Calculated properties

* He + Se system (two neutral atoms in free space), lowest-energy state found, with respect to the isolated atoms: scalar-relativistic CCSD(T) (remark: not checked against measurements) interaction energy at a separation of 0.7 Å 56.07 eV, interaction energy at a separation of 0.8 Å 32.93 eV, interaction energy at a separation of 0.9 Å 19.59 eV, interaction energy at a separation of 1 Å 11.88 eV, interaction energy at a separation of 1.1 Å 7.444 eV, interaction energy at a separation of 1.2 Å 4.883 eV
* Kr + Te system (two neutral atoms in free space), lowest-energy state found, with respect to the isolated atoms: scalar-relativistic ωB97M-V (remark: not checked against measurements) interaction energy at a separation of 1.3 Å 75.66 eV, interaction energy at a separation of 1.4 Å 52.31 eV, interaction energy at a separation of 1.5 Å 36.03 eV, interaction energy at a separation of 1.6 Å 24.73 eV, interaction energy at a separation of 1.8 Å 11.57 eV, interaction energy at a separation of 2 Å 5.436 eV